DFT results

* gas-phase reaction Ti(OMe)3(OSiMe3) → Ti(OMe)3 + OSiMe3: a collision-limit estimate on CCSD(T)//PBE0-D3(BJ) (remark: not checked against measurements) upper limit of log10 k∞ (k∞ in s⁻¹) at 200 °C -32.2, upper limit of log10 k∞ (k∞ in s⁻¹) at 300 °C -22.9, upper limit of log10 k∞ (k∞ in s⁻¹) at 400 °C -16.3
* α-quartz silica, antimony-on-silicon substitution: DD-RSH-CAM (remark: a charge may not be stable; the host's gap may be too wide; this method missed its lab check) (0/+1) level relative to the valence band maximum 5.85 eV, (0/+1) level's depth below the conduction band minimum 5.07 eV, (-1/0) level relative to the valence band maximum 6.00 eV, (-1/0) level's depth below the conduction band minimum 4.92 eV
* dissociative electron attachment to gas-phase PtO yielding O⁻ and Pt: ωB97M-V//ωB97X-D3(BJ) (remark: not checked against measurements; unsure, as CCSD(T) disagrees; includes a large, rough spin-orbit shift; a ground state's spin is unsure) 0 K thermochemical limit for the reaction 2.20 eV
* amorphous SiO2 on the (-201) surface of β-Ga2O3, O atom (bonded to 1 Si at 1.66 Å and 2 Ga at 1.97 to 2.29 Å; 1.1 Å into the β-Ga2O3 from the interface) in a stack: PBEsol ΔSCF on HSE06 geometries (remark: atoms' shifts narrowly missed their lab check; one small model of the interface) ΔEB(O 1s) relative to the average inside β-Ga2O3 0.06 eV, initial-state part of the O 1s shift (relative to the mean line inside the β-Ga2O3) -0.27 eV, final-state (screening) part of the O 1s shift (relative to the mean line inside the β-Ga2O3) 0.33 eV
* bare Cu2O(111), ordered monolayer of the alcohol C18H38O (R-OH → RO* + H*, R = octadecyl, H* on a surface anion), 4.84 molecules per nm², 3 per cell: BEEF-vdW on rev-vdW-DF2 geometries (remark: this kind of calculation missed its lab check; such changes were mostly too negative; a non-stoichiometric surface may be more stable; not every molecule is bonded to the surface; protons moved, so the layer isn't quite the equation's product; includes a rearrangement of the surface) work function change upon coating (vacuum level shift, no band bending) -2.00 eV
* NH3 on a free-standing MoS2 monolayer, coverage 0.72 per nm², intact: rev-vdW-DF2//r2SCAN+rVV10 (remark: not checked against measurements) Ead (negative values indicate attraction to the surface) -0.17 eV
* zinc blende Si0.5Ge0.5 (#216), silicon vacancy, an ordered alloy, charge -3, spin 1/2, about C2v symmetry, nucleus: Si with 4 Ge at 2.40 Å, 6.23 Å from the atom with the most spin, mean of 4 alike: r2SCAN on HSE06 geometries (remark: the isotropic part lacks core polarization) Fermi-contact hyperfine coupling a for silicon-29 -7.67 MHz, ²⁹Si dipolar hyperfine coupling T (A∥ = a_iso + 2T) -0.97 MHz
* cubic Laves phase Al2Lu (#227), averaged over orientations, single crystal with fully diffuse surfaces: RPBE + a Boltzmann size-effect model (remark: not checked against measurements; its bulk resistivity comes from a calculation that missed its lab check) resistivity of a 5 nm wide square wire at 295 K 51.7 μΩ-cm, resistivity of a 10 nm wide square wire at 295 K 37.1 μΩ-cm, resistivity of a 20 nm wide square wire at 295 K 29.8 μΩ-cm, resistivity of a 50 nm wide square wire at 295 K 25.6 μΩ-cm